Crystal	Symmetry	System	observed	Functional	Remark	Result
In3AlSb4	Pm	neutral In-on-Al antisite, 32-atom cell, from the pure elements	-	MS1	doubtful: it includes the strain energy of another functional's geometry	defect formation energy 0.2 eV
tetragonal Hf2Nb2Zn (110)	#139	thickness t = 9.4 Å	-	optPBE-vdW	-	density of states within about 0.2 eV of the Fermi level 1.050 states/eV per atom
SiO2	P1	-	SiO2 (phase not stated): band gap = 9.0 eV (300 K)	GGA-PBEsol	-	theoretical widest gap near the Fermi level 5.695 eV; theoretical gap between filled and empty levels 5.695 eV
cubic Ba2NbIrO6	#225	point defect Y_Ba, 1 out of 6	-	GGA-PBEsol	-	substitution energy 1.2 eV
monoclinic InGa2Te3	#12	two-dimensional (2D) nanosheet, number of layers: 2	-	OFR2	-	electron affinity 3.7 eV
hexagonal Ti4AuZnC2	#187	point defect Sn_Zn, 1 out of 4	-	HSE12s	-	density of states within about 0.4 eV of the Fermi level 0.450 states/eV per atom
GaVO4	C2/m	-	-	GGA-PBEsol	-	theoretical band gap 2.3 eV
tetragonal Pt5Au (110)	#123	thickness t = 9.9 Å	-	PET-OMAD-S (machine-learned potential)	-	surface energy 1.9 J/m²
orthorhombic Sr2Au4Ge3Sb	#21	point defect Ca_Sr, 1 out of 6	-	SOGGA	doubtful: it includes the strain energy of another functional's geometry	substitution energy 0.3 eV
ordered PtS0.5Se1.5	-	point defect S_Se[0] (site 6 of 6) in a sheet, 36-atom supercell	-	HSE	-	height between the outermost atoms 2.757 Å; mean outward shift of the defect site's first shell of neighbours -0.012 Å; largest shift of a host atom 0.041 Å
triclinic Zn6S3SeTe2	#1	point defect As_S (site 1 of 3), 1 out of 6	-	LDA	doubtful: it includes the strain energy of another functional's geometry	substitution energy 2.0 eV
Y2ZrSb3	I4/mmm	Pb substituting for Sb (next to 2 Y and 4 Zr), 1 in 15	-	GGA-PBEsol	-	density of states within about 0.4 eV of the Fermi level 0.367 states/eV per atom
cubic Mg2VO4	#227	point defect Al_Mg, 1 out of 8	-	HSE	doubtful: the average over energy may be far from the value at the Fermi level itself, and can even change the other way	density of states within about 0.4 eV of the Fermi level 0.076 states/eV per atom; spin polarisation near the Fermi level 100 %
trigonal Ba2MgF6	#164	-	-	vdW-DF2	-	hole mass (harmonic mean over directions) 1.772 m_e
monoclinic Hf4S5Se2Te	#8	point defect V_S[0] (site 2 of 5), 24-atom supercell	-	OFR2	-	density of states within about 0.4 eV of the Fermi level 0.312 states/eV per atom
Sc4Ga2O	-	(100) slab, ca. 8 Å thick, in the ordered crystal's own setting, outermost Sc sites occupied by Y	-	optB88-vdW	-	work function 2.6 eV